ligand-exchange intermediate for WOF$_{4}$(g) + TiCl$_{4}$(g) → WOClF$_{3}$(g) + TiCl$_{3}$F(g), S = 0, new bonds formed and old bonds not yet broken / PBE0-D3(BJ)//ωB97X-D3(BJ) (remark: not checked against measurements) / enthalpy change from the free reactants at 298 K: -20.3 kJ/mol
post-reaction complex of the ligand exchange RhH$_{2}$Cl + BH$_{3}$ → RhH$_{3}$ + BH$_{2}$Cl in the gas phase, 2S+1 = 1 / PW6B95-D3(BJ)//ωB97X-D3(BJ) (remark: not checked against measurements) / enthalpy change from the free reactants at 298 K: -183.8 kJ/mol
the reactant complex of the gas-phase oxidative addition Rh(MeCp) + SiHCl3 → RhH(SiCl3)(MeCp), triplet / PW6B95-D3(BJ)//ωB97X-D3(BJ) (remark: not checked against measurements) / enthalpy change from the free reactants at 298 K: -76.7 kJ/mol
intermediate (IM) formed from WO$_{2}$Cl$_{2}$ and GeH$_{2}$ en route to the insertion product WO$_{2}$(GeH$_{2}$Cl)Cl in the gas phase, S = 0, new bonds formed and old bonds not yet broken / PBE0-D3(BJ)//ωB97X-D3(BJ) (remark: not checked against measurements) / enthalpy change from the free reactants at 298 K: -137.2 kJ/mol
product complex of the gas-phase abstraction Ru(EtCp)(dmpd) + F → Ru(cyclo[C(CHCH3)CHCHCHCH])(dmpd) + HF, doublet; dmpd: 2,4-dimethylpentadienyl / PBE0-D3(BJ)//ωB97X-D3(BJ) (remark: not checked against measurements) / enthalpy change from the free reactants at 298 K: -228.6 kJ/mol
encounter complex in the gas-phase protolytic reaction of MoOCl$_{4}$ with CH$_{3}$CH$_{2}$OH yielding MoO(CH$_{3}$CH$_{2}$O)Cl$_{3}$ and HCl, 2S+1 = 1 / PW6B95-D3(BJ)//ωB97X-D3(BJ) (remark: not checked against measurements) / enthalpy change from the free reactants at 298 K: -65.9 kJ/mol
reactant complex of the gas-phase oxidative addition IrCp + H2O → IrHCp(OH), triplet multiplicity / ωB97M-V//ωB97X-D3(BJ) (remark: not checked against measurements; strong spin-orbit coupling is left out) / enthalpy change from the free reactants at 298 K: -93.0 kJ/mol
encounter complex in the gas-phase protolytic reaction of Nb(CH$_{3}$)$_{3}$Cl$_{2}$ with N$_{2}$H$_{4}$ yielding Nb(NH$_{2}$NH)(CH$_{3}$)$_{3}$Cl and HCl, 2S+1 = 1 / ωB97M-V//ωB97X-D3(BJ) (remark: not checked against measurements) / enthalpy change from the free reactants at 298 K: -67.2 kJ/mol
product complex of the gas-phase protolysis RhCp(CO)2 + CH3CH2OH → Rh(CH3CH2O)(CO)2 + CpH, 2S+1 = 1 / PBE0-D3(BJ)//ωB97X-D3(BJ) (remark: not checked against measurements) / enthalpy change from the free reactants at 298 K: 75.3 kJ/mol
reactant complex (RC) for the abstraction IrH(CO)$_{4}$(g) + NH$_{2}$(g) → Ir(CO)$_{4}$(g) + NH$_{3}$(g), doublet state / r²SCAN-D4//ωB97X-D3(BJ) (remark: not checked against measurements; strong spin-orbit coupling is left out) / enthalpy change from the free reactants at 298 K: -9.0 kJ/mol
the reactant complex of the gas-phase reaction Mo(CO)5 + Si(OH)3(Si(OH)3) → Mo(Si(OH)3)2(CO)5, singlet; second reactant: a molecular model of an oxygen vacancy, which is an Si-Si bond; surface modeled: silica / PBE0-D3(BJ)//ωB97X-D3(BJ) (remark: not checked against measurements) / enthalpy change from the free reactants at 298 K: -96.3 kJ/mol
product complex (PC) for the abstraction Nb(CH$_{3}$O)$_{5}$(g) + OH(g) → Nb(CH$_{3}$O)$_{4}$(HCHO)(g) + H$_{2}$O(g), doublet state / r²SCAN-D4//ωB97X-D3(BJ) (remark: not checked against measurements) / enthalpy change from the free reactants at 298 K: -160.5 kJ/mol
ligand-exchange intermediate for Zr(CH$_{3}$)$_{2}$F$_{2}$(g) + Al(CH$_{3}$)$_{3}$(g) → Zr(CH$_{3}$)$_{3}$F(g) + Al(CH$_{3}$)$_{2}$F(g), S = 0, new bonds formed and old bonds not yet broken / PBE0-D3(BJ)//ωB97X-D3(BJ) (remark: not checked against measurements) / enthalpy change from the free reactants at 298 K: -75.9 kJ/mol
intermediate of the gas-phase ligand exchange Cu(hfac)(cod) + AlH3 → CuH(cod) + AlH2(hfac), singlet, with both the old and the new bonds; cod: 1,5-cyclooctadiene, hfac: hexafluoroacetylacetonate / r²SCAN-D4//ωB97X-D3(BJ) (remark: not checked against measurements) / enthalpy change from the free reactants at 298 K: -140.0 kJ/mol
the product complex of the gas-phase ligand exchange Ni(acac)2 + SiCl4 → Ni(acac)Cl + SiCl3OC(CH3)(CHC(CH3)(O)), triplet; acac: acetylacetonate / ωB97M-V//ωB97X-D3(BJ) (remark: not checked against measurements; a ground state's spin is unsure) / enthalpy change from the free reactants at 298 K: -40.0 kJ/mol
the reactant complex of the gas-phase abstraction Ir(Me-amd)(CO)2 + Cl → Ir(CH3NC(CH3)NCH2)(CO)2 + HCl, doublet; Me-amd: N,N'-dimethylacetamidinate / r²SCAN-D4//ωB97X-D3(BJ) (remark: not checked against measurements) / enthalpy change from the free reactants at 298 K: -192.4 kJ/mol
encounter complex in the gas-phase protolytic reaction of CoCl$_{2}$ with HCOOH yielding Co(HCOO)Cl and HCl, quartet electronic state / PBE0-D3(BJ)//ωB97X-D3(BJ) (remark: not checked against measurements) / enthalpy change from the free reactants at 298 K: -104.4 kJ/mol
the reactant complex of the gas-phase abstraction IrH(PF3)4 + Cl → Ir(PF3)4 + HCl, doublet / r²SCAN-D4//ωB97X-D3(BJ) (remark: not checked against measurements; strong spin-orbit coupling is left out) / enthalpy change from the free reactants at 298 K: -123.3 kJ/mol
reactant complex of the gas-phase ligand exchange Ru(CH3)Cp(CO)2 + AlCl3 → Ru(CH3)Cl(CO)2 + AlCpCl2, 2S+1 = 1 / PBE0-D3(BJ)//ωB97X-D3(BJ) (remark: not checked against measurements) / enthalpy change from the free reactants at 298 K: -69.0 kJ/mol
ligand-exchange intermediate for VOCl$_{3}$(g) + AlI$_{3}$(g) → VOCl$_{2}$I(g) + AlClI$_{2}$(g), S = 0, new bonds formed and old bonds not yet broken / PBE0-D3(BJ)//ωB97X-D3(BJ) (remark: not checked against measurements) / enthalpy change from the free reactants at 298 K: -45.6 kJ/mol
ligand-exchange intermediate for RuHCl(CO)$_{3}$(g) + AlH$_{3}$(g) → RuH$_{2}$(CO)$_{3}$(g) + AlH$_{2}$Cl(g), S = 0, new bonds formed and old bonds not yet broken / r²SCAN-D4//ωB97X-D3(BJ) (remark: not checked against measurements) / enthalpy change from the free reactants at 298 K: -223.2 kJ/mol
Ru(CO)$_{4}$···HF precursor complex on the gas-phase oxidative-addition pathway to RuHF(CO)$_{4}$, 2S+1 = 1 / PW6B95-D3(BJ)//ωB97X-D3(BJ) (remark: not checked against measurements) / enthalpy change from the free reactants at 298 K: -22.1 kJ/mol
the reactant complex of the gas-phase protolysis HfCl4 + CH3SH → Hf(CH3S)Cl3 + HCl, singlet / ωB97M-V//ωB97X-D3(BJ) (remark: not checked against measurements) / enthalpy change from the free reactants at 298 K: -57.2 kJ/mol
the reactant complex of the gas-phase ligand exchange RhCl(CO)2 + BBr3 → RhBr(CO)2 + BBr2Cl, singlet / PBE0-D3(BJ)//ωB97X-D3(BJ) (remark: not checked against measurements) / enthalpy change from the free reactants at 298 K: -73.0 kJ/mol
reactant complex of the gas-phase ligand exchange Ni(acac)2 + Si2H6 → NiH(acac) + CH3C(O)CHC(CH3)OSiH2SiH3, triplet; acac: acetylacetonate / PBE0-D3(BJ)//ωB97X-D3(BJ) (remark: not checked against measurements; a ground state's spin is unsure) / enthalpy change from the free reactants at 298 K: -22.4 kJ/mol
product complex of the gas-phase ligand exchange Ni(CH2CHCH2)Cp + SiH2I2 → NiCpI + SiH2ICH2CHCH2, 2S+1 = 1 / r²SCAN-D4//ωB97X-D3(BJ) (remark: not checked against measurements) / enthalpy change from the free reactants at 298 K: -62.0 kJ/mol
reactant complex of the gas-phase abstraction Ni(tmeda)Cl2 + OH → Ni(CH3N(CH2)CH2CH2N(CH3)CH3)Cl2 + H2O, doublet; tmeda: tetramethylethylenediamine / ωB97M-V//ωB97X-D3(BJ) (remark: not checked against measurements; spin-contaminated) / enthalpy change from the free reactants at 298 K: -94.2 kJ/mol
VCl$_{4}$···HN(CH$_{3}$)$_{2}$ reactant complex on the gas-phase protonolysis pathway to V(N(CH$_{3}$)$_{2}$)Cl$_{3}$ + HCl, doublet state / r²SCAN-D4//ωB97X-D3(BJ) (remark: not checked against measurements) / enthalpy change from the free reactants at 298 K: -81.9 kJ/mol
ligand-exchange intermediate for TiF$_{4}$(g) + Ga(CH$_{3}$)$_{3}$(g) → Ti(CH$_{3}$)F$_{3}$(g) + Ga(CH$_{3}$)$_{2}$F(g), S = 0, new bonds formed and old bonds not yet broken / PBE0-D3(BJ)//ωB97X-D3(BJ) (remark: not checked against measurements) / enthalpy change from the free reactants at 298 K: 2.5 kJ/mol
the reactant complex of the gas-phase ligand exchange PtF6 + SiH2Cl2 → PtHF5 + SiHCl2F, triplet / r²SCAN-D4//ωB97X-D3(BJ) (remark: not checked against measurements; strong spin-orbit coupling is left out) / enthalpy change from the free reactants at 298 K: -20.6 kJ/mol
the reactant complex of the gas-phase abstraction Rh(Me-amd)(CO)2 + NH2 → Rh(CH3NC(CH2)NCH3)(CO)2 + NH3, doublet; Me-amd: N,N'-dimethylacetamidinate / PW6B95-D3(BJ)//ωB97X-D3(BJ) (remark: not checked against measurements) / enthalpy change from the free reactants at 298 K: -15.2 kJ/mol
entrance-channel complex of the gas-phase RhCl3 + SiH2I2 → RhCl2I + SiH2ClI exchange reaction, multiplicity = 1 / PW6B95-D3(BJ)//ωB97X-D3(BJ) (remark: not checked against measurements; a ground state's spin is unsure) / enthalpy change from the free reactants at 298 K: -99.5 kJ/mol